Simulation summary

| compound | space group | case | functional | remark | result |
|---|---|---|---|---|---|
| orthorhombic perovskite LaYO3 | - | - | LDA | - | calculated band gap 4.7 eV |
| BaEuIr2Ge6 | Amm2 | - | HSE06 | - | volume 20 Å³ per atom |
| SnB2ZrS3O3 | P1, No. 1 | - | HSE06 | without LO-TO splitting | highest zone-center phonon 1325 cm⁻¹ |
| Ti4AlC2As | P-6m2, No. 187 | - | BEEF-vdW | - | density of states within about 0.2 eV of the Fermi level 0.559 states/eV per atom |
| WPt2 | Immm, No. 71 | -1.5% uniaxial strain along [100] | r2SCAN+SOC | - | volume 15 Å³ per atom |
| LaFe2Ge | R-3m, No. 166 | - | r²SCAN | - | volume 20 Å³ per atom |
| Hf2MnN | Cmcm, No. 63 | - | r²SCAN | - | formation energy -1.0 eV per atom |
| CaNi4O8 | R-3m | - | PBEsol+SOC | - | magnetic moment 0.1 μB per atom |
| AuZn2Ga | P4/mmm, No. 123 | - | PET-MAD-S 1.6 (machine-learned potential) | - | volume 16 Å³ per atom |
| CaSr2Sb2 | P-3m1, No. 164 | - | PBEsol | - | bulk modulus 34 GPa |
| Rh2AuAl | P4/mmm | - | HSE06 | - | density of states within about 0.2 eV of the Fermi level 0.727 states/eV per atom; mean Fermi velocity 3.847 10⁵ m/s; elastic constant C11 337.4 GPa; elastic constant C12 104.2 GPa; elastic constant C13 196.1 GPa; elastic constant C33 250.6 GPa |
| InGa4AlNSb5 | Cm | - | HSE06 | - | density of states within about 0.4 eV of the Fermi level 0.099 states/eV per atom |